Computed values

At the DFT-r2SCAN level, Zr2CuZn (space group Fm-3m) (remark: the magnetic order is undecided) shows a largest atom-resolved magnetic moment of 0.26 μ_B, a saturation magnetization of 0.00 T, a Fermi-level spin polarization magnitude of 0.00 % and a ferromagnetic stabilization energy relative to the lowest competing magnetic order of -1 meV per magnetic atom.
According to DFT-r2SCAN, Fe5Pd7Se8 (space group Pm) has a largest atom-resolved magnetic moment of 3.21 μ_B, a saturation magnetization of 0.00 T, a Fermi-level spin polarization magnitude of 0.00 % and a ferromagnetic stabilization energy relative to the lowest competing magnetic order of -122 meV per magnetic atom.
According to DFT-r2SCAN, Mn4GeSi3 (space group P21) has a largest atom-resolved magnetic moment of 2.35 μ_B, a saturation magnetization of 0.98 T, a Fermi-level spin polarization magnitude of 51 % and a ferromagnetic stabilization energy relative to the lowest competing magnetic order of 50 meV per magnetic atom.
According to DFT-r2SCAN, Sr2Fe3Al9 (space group Cmcm) has a largest atom-resolved magnetic moment of 2.41 μ_B, a saturation magnetization of 0.00 T, a Fermi-level spin polarization magnitude of 0.00 % and a ferromagnetic stabilization energy relative to the lowest competing magnetic order of -27 meV per magnetic atom.